Relaxed structures from a DFT study of these cases:
- an N vacancy with added 2 H near the interface of Si3N4 on Si(001)
- an N vacancy near the interface of Si3N4 on Si(001)

They can include metastable forms and reference structures, such as a clean host or a free molecule. Learned potentials proposed many of the starting structures, and made any amorphous part.

A periodic cell (H20N71Si163, charge -1), relaxed in HSE06:
254
Lattice="11.5491 0 0 0 11.5491 0 0.5542 0.4135 28.1478" pbc="T T T"
H 7.194 2.516 0
N 6.859 3.484 0.048
N 11.411 5.005 0.068
Si 6.587 8.882 0.062
H 0.029 5.999 0.161
N 6.607 10.563 0.212
N 4.03 3.922 0.457
N 4.163 0.164 0.605
Si 9.732 0.425 0.836
Si 9.944 4.514 0.963
Si 9.748 8.433 0.979
Si 2.468 3.467 1.135
Si 5.626 3.769 1.212
Si 2.55 11.507 1.258
Si 2.816 7.719 1.352
Si 5.646 11.358 1.445
Si 5.208 7.807 1.576
Si 9.977 2.35 2.228
Si 2.116 5.658 2.344
Si 9.78 6.352 2.367
Si 5.873 5.777 2.516
Si 9.631 10.175 2.496
Si 5.979 1.889 2.581
Si 2.157 9.632 2.598
Si 2.267 1.812 2.703
Si 5.701 9.643 2.969
Si 8.027 2.16 3.721
Si 0.179 6.046 3.706
Si 0.202 2.149 3.799
Si 7.869 6.042 3.764
Si 0.091 9.88 3.783
Si 3.951 5.767 3.89
Si 7.818 9.841 3.964
Si 4.137 1.934 4.062
Si 3.82 9.735 4.245
Si 0.17 4.111 5.119
Si 7.913 4.08 5.115
Si 0.149 7.923 5.144
Si 0.15 0.229 5.202
Si 7.877 0.274 5.225
Si 7.837 7.879 5.241
Si 4.026 3.932 5.307
Si 3.925 7.695 5.323
Si 3.981 0.132 5.503
Si 9.808 4.073 6.517
Si 9.788 0.195 6.603
Si 2.044 4.045 6.571
Si 5.999 4.05 6.557
Si 1.997 7.856 6.616
Si 5.908 7.851 6.594
Si 9.788 7.87 6.553
Si 1.99 0.221 6.699
Si 5.992 0.203 6.684
Si 9.782 2.17 7.915
Si 9.783 5.967 7.934
Si 9.776 9.784 7.948
Si 2.01 2.176 7.996
Si 5.946 2.17 7.975
Si 2.022 5.949 7.962
Si 5.935 5.951 7.956
Si 2.038 9.783 7.973
Si 5.942 9.773 7.969
Si 3.982 2.19 9.3
Si 7.873 2.185 9.309
Si 11.651 2.184 9.349
Si 3.974 5.992 9.283
Si 7.852 5.981 9.303
Si 11.677 5.964 9.334
Si 3.987 9.803 9.302
Si 7.852 9.767 9.335
Si 11.685 9.771 9.348
Si 3.979 0.217 10.591
Si 7.846 0.221 10.588
Si 11.68 0.206 10.615
Si 3.958 4.115 10.681
Si 7.834 4.106 10.703
Si 11.664 4.1 10.737
Si 7.831 7.849 10.733
Si 11.693 7.849 10.745
Si 3.975 7.883 10.698
Si 5.91 0.264 11.917
Si 9.755 11.723 11.941
Si 2.062 0.251 11.95
Si 5.876 4.151 12.039
Si 2.057 4.128 12.082
Si 9.74 4.126 12.081
Si 9.756 7.82 12.094
Si 2.08 7.878 12.128
Si 5.876 7.873 12.097
Si 9.751 2.111 13.24
Si 2.075 2.159 13.338
Si 5.814 2.186 13.282
Si 9.747 9.809 13.312
Si 2.036 9.914 13.332
Si 5.938 9.912 13.277
Si 2.092 5.97 13.595
Si 5.841 5.977 13.573
Si 9.744 5.967 13.593
Si 7.788 2.09 14.477
Si 11.654 2.098 14.587
Si 4.014 10.079 14.576
Si 7.84 9.788 14.664
Si 11.636 9.854 14.675
Si 3.956 2.276 14.757
Si 7.766 5.947 14.953
Si 11.706 5.968 14.971
Si 3.972 5.957 15.112
Si 7.789 0.238 15.859
Si 11.536 0.246 15.995
Si 7.808 3.802 16.027
Si 4.04 8.249 15.95
Si 3.958 0.384 16.091
Si 11.679 3.85 16.119
Si 7.777 7.986 16.217
Si 11.733 8.042 16.175
Si 3.965 3.843 16.589
Si 1.909 0.29 17.314
Si 5.992 0.27 17.343
Si 9.574 0.785 17.253
Si 9.717 3.245 17.256
Si 2.208 8.732 17.296
H 9.704 9.927 17.259
Si 9.762 8.429 17.413
Si 5.831 8.639 17.421
Si 6.19 3.216 17.645
Si 1.783 3.339 17.76
N 1.97 10.305 18.135
N 5.972 10.253 18.107
N 1.603 1.654 18.416
N 6.343 1.589 18.468
N 2.506 7.494 18.455
H 11.464 6.618 18.71
N 6.658 4.484 18.791
N 5.454 7.642 18.77
N 9.709 4.059 18.851
N 1.272 4.488 19.009
H 5.433 10.246 18.97
N 3.873 5.296 19.265
H 6.242 7.293 19.302
Si 3.984 7.021 19.369
Si 1.03 7.347 19.365
Si 9.181 11.602 19.517
Si 8.14 4.191 19.666
Si 11.245 4.178 19.744
Si 10.094 8.673 19.741
H 4.766 3.031 19.834
N 11.831 8.869 19.821
Si 1.594 10.069 19.831
N 10.846 0.313 19.935
Si 0.765 1.239 19.932
Si 5.252 4.422 19.857
Si 7.12 1.256 20.13
Si 2.39 5.087 20.213
N 9.11 10.013 20.244
N 11.812 2.735 20.529
N 2.861 9.162 20.456
N 7.62 2.817 20.618
N 1.676 6.6 20.737
H 10.981 11.268 20.743
N 1.662 11.523 20.819
H 6.267 8.877 20.892
H 3.586 9.749 20.942
N 9.362 7.706 21.025
N 8.383 5.099 21.129
N 4.19 7.075 21.188
N 10.96 4.968 21.284
N 5.704 4.97 21.427
H 6.549 5.532 21.445
N 6.155 0.628 21.49
Si 2.714 7.822 21.464
Si 8.461 9.166 21.63
N 3.007 4.435 21.7
Si 9.647 6.119 21.724
N 6.746 9.306 21.677
H 5.342 3.044 21.825
Si 11.195 3.332 21.979
Si 8.273 3.604 21.99
Si 4.304 5.623 22.12
N 3.281 1.634 22.243
N 4.154 10.574 22.195
Si 5.037 1.733 22.303
N 9.704 2.672 22.339
Si 5.798 10.619 22.331
Si 2.791 11.525 22.261
H 11.582 8.734 22.508
Si 2.548 3.107 22.721
H 11.047 11.492 22.874
N 2.411 8.188 23.036
N 0.849 2.97 23.118
N 11.34 7.928 23.066
N 9.019 9.485 23.287
N 9.346 6.372 23.466
N 7.995 3.798 23.707
N 4.289 5.873 23.841
N 2.098 10.919 23.826
Si 9.097 2.391 23.901
Si 1.188 7.457 23.905
Si 9.868 8.038 23.872
N 10.891 11.499 23.875
N 8.254 0.913 23.97
N 5.433 1.807 23.999
N 1.457 5.809 24.033
N 6.274 10.706 24.072
H 4.46 7.951 24.186
Si 2.731 9.336 24.247
Si 9.239 11.033 24.247
N 3.116 3.48 24.294
H 0.664 5.295 24.396
Si 8.42 5.295 24.495
Si 6.646 0.767 24.586
Si 2.887 5.157 24.688
N 4.322 8.802 24.721
Si 0.489 2.759 24.772
Si 0.812 11.552 24.807
N 7.071 6.26 24.904
N 10.327 2.553 25.002
Si 5.519 5.597 24.995
Si 4.457 2.722 25.088
N 1.46 8.471 25.291
Si 5.608 9.72 25.3
N 1.285 1.508 25.562
N 10.15 8.362 25.591
N 5.234 4.095 25.767
N 11.989 4.116 25.826
N 8.844 10.786 25.933
N 9.129 4.846 26.032
Si 10.365 3.722 26.214
N 11.921 10.713 26.181
N 6.608 0.95 26.311
N 7.014 8.78 26.335
Si 11.719 9.031 26.254
N 3.917 1.719 26.385
N 2.842 5.291 26.439
Si 8.859 9.166 26.394
N 5.206 6.47 26.549
Si 6.785 7.019 26.459
N 4.787 10.543 26.532
H 4.019 10.016 26.924
Si 5.034 0.596 27.035
Si 2.291 1.714 26.971
Si 4.453 5.017 27.044
Si 1.431 4.571 27.114
Si 8.031 11.876 27.119
H 10.366 3.218 27.594
Si 8.587 5.024 27.689
N 7.785 6.519 27.723
N 2.036 3.191 27.945
Si 12.01 11.051 27.855
N 9.054 1.304 27.953
N 11.633 9.228 28.039
N 2.031 11.885 28.031
H 8.391 7.25 28.085
H 2.999 8.32 28.07
N 8.867 8.92 28.097

A periodic cell (H20N71Si163, charge -1), relaxed in HSE06:
254
Lattice="11.5491 0 0 0 11.5491 0 0.5542 0.4135 28.1478" pbc="T T T"
N 6.864 3.487 0.043
N 11.412 4.995 0.085
Si 6.566 8.89 0.051
H 0.065 5.979 0.207
N 6.576 10.574 0.171
N 4.037 3.895 0.443
N 4.148 0.179 0.571
Si 9.71 0.431 0.813
Si 9.934 4.523 0.968
Si 9.726 8.441 0.982
Si 2.476 3.447 1.125
Si 5.629 3.765 1.206
Si 2.54 11.507 1.233
Si 2.81 7.714 1.35
Si 5.63 11.369 1.414
Si 5.201 7.808 1.57
Si 9.964 2.35 2.219
Si 2.12 5.647 2.338
Si 9.777 6.36 2.37
Si 5.872 5.777 2.508
Si 9.623 10.187 2.49
Si 5.976 1.887 2.573
Si 2.154 9.635 2.584
Si 2.261 1.801 2.697
Si 5.696 9.656 2.948
Si 8.022 2.156 3.719
Si 0.183 6.045 3.702
Si 0.195 2.146 3.788
Si 7.866 6.042 3.763
Si 0.089 9.883 3.773
Si 3.953 5.766 3.886
Si 7.811 9.848 3.956
Si 4.134 1.93 4.055
Si 3.82 9.739 4.232
Si 0.17 4.107 5.112
Si 7.914 4.078 5.112
Si 0.153 7.925 5.138
Si 0.15 0.228 5.197
Si 7.877 0.274 5.226
Si 7.837 7.883 5.234
Si 4.029 3.928 5.302
Si 3.93 7.699 5.315
Si 3.985 0.131 5.499
Si 9.81 4.069 6.515
Si 9.791 7.87 6.546
Si 9.791 0.193 6.602
Si 2.047 4.042 6.566
Si 6.002 4.046 6.556
Si 2.002 7.859 6.61
Si 5.911 7.852 6.591
Si 1.993 0.22 6.695
Si 5.995 0.202 6.684
Si 9.789 2.167 7.918
Si 9.789 5.967 7.931
Si 9.783 9.782 7.947
Si 2.018 2.173 7.994
Si 5.954 2.168 7.978
Si 2.03 5.95 7.954
Si 5.943 5.951 7.953
Si 2.045 9.783 7.971
Si 5.949 9.772 7.97
Si 3.989 2.188 9.301
Si 7.883 2.182 9.314
Si 3.981 5.991 9.278
Si 7.861 5.979 9.303
Si 11.688 5.963 9.33
Si 3.994 9.802 9.301
Si 7.86 9.765 9.336
Si 11.693 9.768 9.347
Si 11.661 2.18 9.351
Si 3.99 0.214 10.593
Si 7.859 0.216 10.595
Si 11.692 0.201 10.619
Si 3.97 4.116 10.679
Si 7.848 4.105 10.708
Si 11.681 4.1 10.735
Si 7.843 7.848 10.735
Si 11.706 7.847 10.744
Si 3.986 7.88 10.696
Si 5.92 0.257 11.922
Si 9.77 11.717 11.95
Si 2.076 0.245 11.956
Si 5.885 4.151 12.04
Si 2.073 4.127 12.084
Si 9.761 4.126 12.082
Si 9.771 7.818 12.097
Si 2.095 7.874 12.127
Si 5.886 7.871 12.097
Si 9.772 2.112 13.243
Si 2.094 2.155 13.34
Si 5.825 2.183 13.282
Si 9.768 9.802 13.324
Si 2.06 9.905 13.338
Si 5.954 9.904 13.285
Si 2.108 5.969 13.598
Si 5.857 5.978 13.576
Si 9.763 5.967 13.598
Si 7.803 2.096 14.468
Si 11.678 2.099 14.592
Si 4.034 10.068 14.595
Si 7.857 9.775 14.671
Si 11.666 9.848 14.685
Si 3.972 2.259 14.764
Si 7.785 5.939 14.955
Si 11.727 5.974 14.98
Si 3.988 5.951 15.117
Si 7.807 0.242 15.838
Si 11.574 0.243 15.997
Si 7.802 3.796 16.031
Si 4.066 8.24 15.979
Si 3.986 0.371 16.114
Si 11.682 3.856 16.121
Si 7.799 7.968 16.227
Si 11.775 8.047 16.2
Si 3.976 3.832 16.587
Si 9.6 0.78 17.221
H 9.726 9.927 17.247
Si 1.936 0.301 17.342
Si 9.714 3.25 17.253
Si 2.25 8.758 17.342
Si 6.037 0.262 17.353
Si 9.788 8.43 17.412
Si 5.865 8.629 17.448
Si 6.192 3.194 17.664
Si 1.785 3.361 17.762
N 6.072 10.243 18.101
N 2.009 10.323 18.192
N 1.612 1.679 18.424
N 6.381 1.572 18.477
N 2.551 7.57 18.549
H 11.508 6.65 18.722
N 9.691 4.084 18.841
N 6.637 4.48 18.797
N 5.475 7.697 18.839
N 1.256 4.511 19.011
H 5.822 10.225 19.085
N 3.857 5.312 19.285
Si 4.029 7.013 19.395
Si 1.051 7.383 19.404
Si 9.207 11.601 19.469
H 4.689 3.019 19.618
H 6.147 7.777 19.593
Si 8.12 4.203 19.664
Si 11.22 4.198 19.735
Si 10.097 8.685 19.743
Si 5.214 4.375 19.836
N 10.863 0.308 19.891
Si 0.749 1.277 19.924
N 11.836 8.891 19.858
Si 1.569 10.103 19.874
Si 7.236 1.229 20.136
Si 2.365 5.101 20.222
N 9.1 10.022 20.243
N 11.775 2.758 20.531
N 7.637 2.82 20.603
N 2.804 9.267 20.674
H 10.973 11.318 20.74
N 1.683 6.624 20.773
H 3.675 9.777 20.784
N 1.612 11.562 20.827
N 9.361 7.704 21.015
N 8.332 5.108 21.144
N 4.225 7.076 21.221
H 5.097 2.436 21.284
N 10.923 4.991 21.268
N 6.541 0.495 21.519
N 5.626 4.8 21.463
H 6.506 5.313 21.495
Si 2.735 7.811 21.524
Si 8.454 9.144 21.607
N 6.71 9.19 21.627
N 2.951 4.44 21.707
Si 9.611 6.121 21.716
H 6.197 8.326 21.779
Si 11.151 3.363 21.978
Si 8.246 3.595 21.992
Si 4.277 5.57 22.13
N 4.335 11.132 22.081
Si 4.864 1.346 22.208
N 9.68 2.678 22.349
Si 5.966 10.623 22.279
Si 2.681 11.561 22.265
N 3.069 1.652 22.361
H 11.598 8.765 22.551
Si 2.459 3.143 22.757
H 11.022 11.511 22.853
N 0.767 3.055 23.15
N 11.34 7.946 23.082
N 2.428 8.108 23.107
N 9.012 9.483 23.271
N 9.336 6.381 23.459
N 7.977 3.804 23.714
N 4.274 5.871 23.845
N 2.092 10.825 23.808
N 5.396 1.801 23.868
Si 9.076 2.398 23.911
Si 1.156 7.417 23.93
Si 9.856 8.044 23.868
N 10.885 11.493 23.856
N 8.252 0.919 23.982
N 1.417 5.78 24.066
N 6.287 10.694 24.053
H 4.446 7.912 24.221
Si 9.226 11.036 24.235
N 3.072 3.504 24.309
Si 2.685 9.259 24.328
H 0.642 5.25 24.448
Si 6.618 0.79 24.521
Si 8.413 5.3 24.492
Si 2.87 5.164 24.709
N 4.333 8.819 24.663
Si 11.993 2.751 24.785
Si 0.809 11.526 24.782
N 7.057 6.263 24.887
N 10.29 2.538 25.032
Si 4.437 2.702 25.004
Si 5.515 5.571 24.983
N 1.44 8.417 25.338
Si 5.617 9.725 25.285
N 1.276 1.487 25.524
N 10.131 8.355 25.593
N 5.224 4.061 25.733
N 11.964 4.087 25.864
N 8.835 10.78 25.921
N 9.122 4.862 26.031
Si 10.334 3.715 26.234
N 11.92 10.693 26.161
N 6.585 0.961 26.256
N 3.903 1.702 26.321
N 6.997 8.776 26.323
Si 11.69 9.017 26.269
Si 6.769 7.013 26.447
Si 8.842 9.166 26.391
N 2.833 5.29 26.455
N 5.199 6.439 26.536
N 4.777 10.541 26.505
Si 2.291 1.704 26.933
H 4.029 10.007 26.922
Si 5.022 0.601 26.997
Si 4.451 4.979 27.027
Si 1.426 4.557 27.128
Si 8.007 11.885 27.078
H 10.306 3.225 27.618
Si 8.581 5.038 27.689
N 7.767 6.526 27.716
Si 11.995 11.057 27.834
N 9.025 1.302 27.934
N 2.047 3.17 27.933
N 11.607 9.236 28.04
N 2.021 11.88 28.005
H 7.756 2.933 28.138
H 8.367 7.262 28.079
H 2.991 8.315 28.067
N 8.846 8.926 28.096

A periodic cell (H18N71Si163, charge +1), relaxed in r2SCAN:
252
Lattice="11.5491 0 0 0 11.5491 0 0.5542 0.4135 28.1478" pbc="T T T"
N 6.862 3.472 0.032
N 11.408 5.015 0.061
Si 6.627 8.872 0.174
N 6.57 10.557 0.19
H 0.141 5.959 0.295
N 4.04 3.887 0.435
N 4.146 0.161 0.588
Si 9.718 0.426 0.846
Si 9.947 4.518 0.973
Si 9.778 8.415 1.027
Si 2.473 3.448 1.131
Si 5.636 3.755 1.212
Si 2.531 11.508 1.262
Si 2.815 7.716 1.355
Si 5.631 11.368 1.449
Si 5.21 7.791 1.615
Si 9.976 2.353 2.232
Si 2.128 5.649 2.349
Si 9.784 6.341 2.388
Si 5.879 5.756 2.531
Si 9.636 10.177 2.51
Si 5.981 1.889 2.587
Si 2.15 9.631 2.596
Si 2.261 1.809 2.708
Si 5.7 9.654 2.98
Si 8.027 2.16 3.725
Si 0.191 6.041 3.715
Si 0.2 2.149 3.802
Si 7.871 6.036 3.777
Si 0.095 9.883 3.795
Si 3.957 5.758 3.902
Si 7.818 9.846 3.972
Si 4.135 1.933 4.062
Si 3.814 9.736 4.249
Si 0.175 4.108 5.125
Si 7.917 4.075 5.124
Si 0.154 7.922 5.149
Si 0.155 0.233 5.208
Si 7.881 0.279 5.23
Si 7.838 7.881 5.243
Si 4.029 3.924 5.317
Si 3.929 7.695 5.328
Si 3.985 0.134 5.505
Si 9.813 4.072 6.521
Si 9.792 0.2 6.603
Si 2.048 4.044 6.577
Si 6.004 4.047 6.566
Si 2.003 7.856 6.62
Si 5.912 7.851 6.599
Si 9.791 7.872 6.552
Si 1.996 0.226 6.699
Si 5.996 0.207 6.686
Si 9.789 2.171 7.918
Si 9.786 5.97 7.932
Si 9.783 9.79 7.942
Si 2.015 2.176 7.998
Si 5.954 2.168 7.984
Si 2.03 5.95 7.966
Si 5.943 5.952 7.961
Si 2.048 9.788 7.968
Si 5.95 9.776 7.967
Si 3.984 2.189 9.3
Si 7.886 2.184 9.316
Si 11.657 2.188 9.35
Si 3.983 5.992 9.287
Si 7.863 5.983 9.308
Si 11.679 5.97 9.329
Si 3.997 9.81 9.297
Si 7.861 9.773 9.329
Si 11.693 9.784 9.333
Si 3.988 0.219 10.591
Si 7.863 0.217 10.593
Si 11.691 0.21 10.611
Si 3.964 4.111 10.68
Si 7.85 4.106 10.708
Si 11.668 4.107 10.73
Si 3.985 7.891 10.691
Si 7.846 7.861 10.728
Si 11.7 7.867 10.722
Si 2.07 0.249 11.948
Si 5.922 0.272 11.912
Si 9.775 11.716 11.945
Si 5.886 4.141 12.032
Si 2.057 4.141 12.072
Si 9.758 4.128 12.091
Si 9.778 7.848 12.082
Si 2.079 7.895 12.102
Si 5.89 7.89 12.084
Si 9.773 2.101 13.243
Si 2.085 2.167 13.316
Si 5.845 2.183 13.294
Si 9.772 9.815 13.337
Si 2.035 9.909 13.332
Si 5.941 9.927 13.271
Si 5.848 5.983 13.535
Si 2.084 6 13.567
Si 9.776 6.002 13.57
Si 7.825 2.084 14.502
Si 11.682 2.062 14.582
Si 4.01 10.093 14.565
Si 3.961 2.301 14.732
Si 7.841 9.821 14.657
Si 11.664 9.834 14.721
Si 7.787 5.978 14.883
Si 11.723 5.984 14.978
Si 3.967 6.017 15.052
Si 7.823 0.241 15.915
Si 7.919 3.871 15.968
Si 4.075 8.277 15.957
Si 11.578 11.779 16.036
Si 3.937 0.402 16.058
Si 11.696 3.837 16.071
Si 7.737 7.99 16.156
Si 11.775 8.031 16.255
Si 3.963 3.954 16.481
H 9.575 9.859 17.202
Si 5.947 0.352 17.287
Si 9.623 0.74 17.328
Si 9.781 3.232 17.273
Si 1.951 0.286 17.379
Si 6.18 3.5 17.443
Si 9.689 8.368 17.361
Si 2.303 8.73 17.371
Si 5.858 8.696 17.438
Si 1.8 3.361 17.691
N 5.898 10.34 18.115
N 6.182 1.846 18.233
N 2.065 10.293 18.25
N 1.627 1.688 18.471
N 2.733 7.497 18.537
N 9.822 4.126 18.843
N 6.734 4.629 18.751
N 5.598 7.637 18.796
N 1.338 4.574 18.909
H 11.547 7.218 18.924
H 5.227 10.326 18.883
H 6.437 7.179 19.138
N 4.016 5.205 19.348
Si 4.164 6.937 19.378
Si 1.33 7.371 19.532
N 11.083 9.921 19.48
Si 9.864 11.189 19.459
Si 8.233 4.287 19.59
Si 11.338 4.311 19.738
Si 9.774 8.759 19.688
Si 1.209 10.167 19.784
Si 6.191 2.23 19.931
Si 0.773 1.403 20.022
Si 5.41 4.365 19.962
N 10.664 0.904 20.232
Si 2.489 4.938 20.192
N 8.721 10.111 20.262
H 10.06 1.702 20.393
N 7.72 2.842 20.484
N 0.488 2.964 20.619
N 1.623 8.762 20.569
H 5.935 11.619 20.735
N 1.742 6.351 20.799
N 1.571 11.542 20.804
N 5.729 1.021 21.018
N 8.393 5.169 21.085
N 9.311 7.806 21.071
H 6.104 8.775 21.071
N 4.162 7.191 21.188
N 10.956 5.098 21.275
Si 2.567 7.714 21.513
N 5.764 5.011 21.551
H 6.593 5.602 21.571
N 3.129 4.356 21.707
Si 9.623 6.192 21.713
Si 8.32 9.226 21.709
Si 8.262 3.655 21.915
N 6.562 9.143 21.907
Si 11.221 3.497 22.007
Si 4.32 5.663 22.141
Si 2.558 11.502 22.249
N 3.096 1.595 22.302
N 9.73 2.779 22.29
N 4.225 10.897 22.32
Si 4.726 1.068 22.39
H 11.613 8.772 22.514
Si 2.515 3.13 22.754
H 10.984 11.531 22.834
Si 5.417 9.87 22.977
N 11.359 8.002 23.122
N 2.46 8.137 23.102
N 0.823 3.071 23.168
N 8.958 9.5 23.331
N 9.346 6.405 23.461
N 7.966 3.816 23.653
Si 9.077 2.413 23.831
N 2.007 10.836 23.806
N 10.855 11.506 23.845
N 8.219 0.916 23.896
N 5.381 1.732 23.861
N 4.266 5.924 23.865
Si 1.177 7.443 23.948
Si 9.859 8.065 23.891
N 1.431 5.798 24.049
H 4.485 7.873 24.19
Si 9.214 11.048 24.245
N 3.119 3.491 24.302
N 4.541 8.895 24.34
Si 2.662 9.306 24.3
N 6.258 10.653 24.262
H 0.643 5.275 24.42
Si 8.416 5.301 24.473
Si 6.637 0.768 24.565
Si 2.876 5.16 24.707
Si 11.989 2.755 24.786
Si 0.741 11.543 24.81
N 7.067 6.271 24.891
N 10.277 2.536 24.978
Si 4.452 2.694 25.037
Si 5.529 5.576 24.981
N 1.526 8.435 25.366
N 1.262 1.489 25.528
Si 5.691 9.657 25.522
N 10.165 8.364 25.615
N 5.25 4.06 25.731
N 11.949 4.092 25.855
N 8.818 10.791 25.929
N 9.105 4.84 26.01
Si 10.314 3.695 26.209
N 11.9 10.69 26.181
N 6.565 0.942 26.287
N 3.899 1.661 26.309
Si 11.733 9.011 26.312
N 2.837 5.284 26.441
N 7.012 8.748 26.396
Si 8.882 9.18 26.432
N 5.197 6.459 26.53
Si 6.794 6.982 26.477
N 4.664 10.454 26.578
Si 2.28 1.697 26.945
Si 4.993 0.559 27.027
Si 4.454 4.986 27.034
Si 1.418 4.559 27.124
Si 8.005 11.881 27.121
H 4.085 9.921 27.218
H 10.284 3.176 27.574
Si 8.602 5.007 27.693
N 7.801 6.504 27.727
N 2.049 3.17 27.916
Si 12.001 11.058 27.867
N 9.033 1.297 27.953
N 2.028 11.875 28.01
H 7.753 2.915 28.144
H 8.396 7.235 28.108
H 3.016 8.319 28.063
N 8.894 8.928 28.128
N 11.656 9.219 28.07
